Computed values

We ran SOGGA11 on TiHf₂Se₆ [C2/m, no. 12] (remark: doubtful: it includes the strain energy of another functional's geometry) and found that its enthalpy of formation is -1.29 eV atom⁻¹.